Calculated properties

- Cu (Fd-3m): LDA density of states within about 0.2 eV of the Fermi level 0.324 states/eV per atom
- monoclinic TiZrO4 (C2/m, #12), (001)-plane biaxial strain: -1.5%, cell clamped out of plane: PBE mean distance to the nearest neighbour 1.965 Å, shortest distance from Ti to its first shell of neighbours 1.932 Å, longest distance from Ti to its first shell of neighbours 1.992 Å
- monoclinic Au2SiS3 (Cc, #9): PET-OMat-S (machine-learned potential) bulk modulus 16 GPa
- tetragonal SnTiPb2O6 (I4/m, #87), biaxially strained by -0.5% in the (110) plane: SevenNet-0 (machine-learned potential) energy relative to the unstrained cell 0.607 meV/atom, mean in-plane stress, positive in tension -1.475 GPa
- cubic SnGaV6 (Pm-3, #200), nonmagnetic calculation: PBEsol volume 14 Å³ per atom
- tetragonal Pt2ZrCo2 (I4/mmm, #139): PBEsol density of states at the Fermi level 0.817 states/eV per atom, spin polarisation near the Fermi level -46.16 %, largest spin moment on one atom 1.631 μB
- Hg4SSe3 (P3m1): PBEsol formation energy -0.2 eV per atom
- cubic Al3GaN4 (P-43m, #215), biaxially strained by +1.6% in the (001) plane: PBEsol electron effective mass 0.47 electron masses